DFT results

(100)-(2×1) Si0.5Ge0.5 with one H on each dimer atom, etch step (*Ge)2(*GeH)SiH + Cl2(g) → (*Ge)2SiHCl + *GeHCl (Cl2 breaking the Si-Ge dimer bond), one Si at the site coordinated before the step to H at 1.49 Å and Ge at 2.38, 2.39 and 2.44 Å, 1.22 nm² simulation cell
functional: r2SCAN+rVV10
remark: one random arrangement of the alloy
d_Si-Cl (new bond, product): 2.06 Å
d_Ge-Cl (new bond, product): 2.18 Å

amorphous multicomponent oxide with In, Ga and Zn cations in a mole ratio of 5:1:3, Zn atom (bonded to 4 O at 1.94 to 2.07 Å), quenched structure 4, no defects
functional: r2SCAN with semicore states
remark: such values missed their lab check; a learned potential made the glass
nuclear quadrupole coupling constant C_Q of ⁶⁷Zn: 19.4 MHz

baddeleyite-type hafnium oxide, Pd_Hf defect, N↑ − N↓ equivalent to 1 μB at q = -1 and 0 μB at q = -2, higher-lying local minimum at q = -2
functional: HISS
remark: a lower electronic state was found; the host also self-traps holes; such barriers missed their lab check, and real ones can be far lower
classical thermal barrier for hole capture from the 1D configuration-coordinate model, starting charge state -2: 1.81 eV
Marcus-theory energy barrier to hole capture, initial charge -2: 1.47 eV

one Pb atom on substrate-free monolayer 1H-WS2 with one vacant W site, initial adsorption site, periodic layer of 80 atoms per supercell
functional: r2SCAN+rVV10
HOMO level, with the atom-side vacuum level as zero: -5.00 eV
LUMO level, with the atom-side vacuum level as zero: -4.70 eV

single Cl-for-O substitution in a low-density model of amorphous InGaZnO4 at 5.24 g/cm³, mean over sites, EF = E_CBM, vs. ½Cl2 and ½O2
functional: HSE06
remark: a learned potential made the glass; not checked against measurements; some of its traps are shallow in r2SCAN, and may ionise in a larger cell
defect formation energy E^f[X^q] for q = -1: 2.50 eV

H adatom on a freestanding h-BN monolayer
functional: r2SCAN+rVV10
most stable charge state for EF at midgap: -1 e

ordinary In–O bond in the vicinity of the interface of amorphous HfO2 on amorphous In2O3, 1.1 Å into the amorphous In2O3 from interface 2, total charge 0, reaction: In-O + H2 → In-H + H-O
functional: RPBE
remark: one path at one site in one model; an end point may not be fully relaxed; not checked against measurements
forward energy barrier: 0.33 eV
reverse reaction barrier: 0.56 eV
reaction energy: -0.23 eV

amorphous multicomponent oxide with In, Ga and Zn cations in a mole ratio of 2:1:3, O atom (bonded to 2 In and 2 Zn; 2.74 Å from the defect) at interstitial H (charge -1; as H on metal; nearest metals Zn at 1.6 Å, Zn at 1.7 Å, In at 2.9 Å, In at 3.1 Å and Zn at 3.3 Å)
functional: HSE06 on r2SCAN geometries
remark: such values missed their lab check; a learned potential made the glass; usually not the lowest form at this charge
¹⁷O QCC (C_Q): 2.38 MHz

reaction of Zn(CH3)2 with N2H4 to form Zn(NH2NH)(CH3) and CH4 in the gas phase
functional: transition-state theory with Eckart tunneling on PW6B95-D3(BJ)//ωB97X-D3(BJ)
remark: the same calculation in ωB97M-V missed its lab check on rates
log10 rate constant (cm3 molecule-1 s-1, 100 °C, high-P limit): -27.4
log10 rate constant (cm3 molecule-1 s-1, 200 °C, high-P limit): -24.6
log10 rate constant (cm3 molecule-1 s-1, 300 °C, high-P limit): -22.6
log10 rate constant (cm3 molecule-1 s-1, 400 °C, high-P limit): -21.2

cubic diamond (carbon), Hf_C defect, spin magnetic moments of 1 and 0 μB in charge states +1 and 0, respectively
functional: HSE06
remark: such barriers missed their lab check, and real ones can be far lower
Marcus-theory energy barrier to hole capture, initial charge 0: 0.03 eV

beta-silicon nitride (P6_3/m), Mn_Si defect, isotropic average, defect density 1e20 cm-3, -2 charge state, 5 unpaired spins, electron-phonon scattering not included
functional: r2SCAN + T-matrix and Boltzmann transport
remark: this method missed its lab check on dopants that give free carriers; the defect's scattering is probably a little low; leaves out scattering by the defect's spin or reorientation; may not be converged in the phonon mesh; this method makes the pure crystal's conductivity far too high
κ_lat at 300 K with the defect modeled as a pure force-constant perturbation: 87.9 W/m-K

process e⁻ + Fe(CO)4(NH3) → Fe(CO)3(NH3)⁻ + CO (DEA, gas phase)
functional: B2GP-PLYP-D3(BJ)//ωB97X-D3(BJ)
remark: not checked against measurements; the double hybrid and the other functionals disagree
thermodynamic threshold energy at 0 K: 2.75 eV

MnP-type nickel monosilicide, Ag_Ni defect
functional: RPBE
remark: not checked against measurements
P_min, lowest principal value of the elastic dipole tensor Pij (P > 0 for expansion): 8.1 eV
middle principal value of the elastic dipole tensor Pij (positive = expands the crystal): 10.0 eV
largest principal value of the elastic dipole tensor (positive for lattice expansion): 10.6 eV

YAl3N4 (Cm), In_Al defect, ordered compound, not a random alloy, Wyckoff site 2a, 4 × N at d_avg = 1.96 Å
functional: r2SCAN with HSE06 band edges
remark: a lower state may be missing
zero-phonon line for hole capture in charge state -2: 3.36 eV
reorganization energy for hole capture by the q = -2 defect: 0.68 eV
mean phonon energy ħω for hole capture at q = -2: 56 meV
lower-bound estimate of the Huang–Rhys parameter S for hole trapping in charge state -2: 12.3
crossing-point barrier for nonradiative multiphonon hole capture by the center in charge state -2: 2.61 eV
luminescence band width at 300 K for capture of a hole by the defect with charge -2: 0.52 eV

B11 TiCu, (111) single crystal, transport along [1-10], fully diffuse surface scattering (p = 0)
functional: r2SCAN + a Boltzmann size-effect model
remark: not checked against measurements; its bulk resistivity comes from a calculation that missed its lab check
ρ_film (5 nm, 295 K): 24.0 uOhm cm
ρ_film (10 nm, 295 K): 20.2 uOhm cm
ρ_film (20 nm, 295 K): 18.1 uOhm cm

hydroxylated monoclinic ZrO2 (-111) surface with a bridging OH density of 4.5 nm⁻², HfCl4 adsorbed on a full inhibitor layer of aniline (bound by aniline + OH* → C6H6N* + H2O; 2.3 per nm²), in-plane cell area 1.33 nm²
functional: transition-state theory on r2SCAN+rVV10
remark: not checked against measurements; with estimated vibrations
Arrhenius Ea for molecular desorption at 250 °C: 1.47 eV
log10(ν_des / s⁻¹) for desorption of the intact molecule at 250 °C: 17.3
log10(k_des/s⁻¹) for molecular desorption at 150 °C: -0.3
log10(k_des/s⁻¹) for molecular desorption at 250 °C: 3.1
log10(k_des/s⁻¹) for molecular desorption at 350 °C: 5.4